Simulation summary

Formula; System; Method; Remark; ⁷¹Ga QCC (C_Q) [MHz]
InGaZnO4 in the amorphous phase; Ga atom (bonded to 4 O at 1.82 to 1.86 Å), no defects, quench #3; LAK on r²SCAN geometries; "such values missed their lab check; a learned potential made the glass; the sign means little, as η is near 1"; -13.6
Ga2O3 in the amorphous phase; Ga atom (bonded to 4 O at 1.87 to 1.91 Å), no defects, quench #3; LAK on r²SCAN geometries; "such values missed their lab check; a learned potential made the glass"; 12.8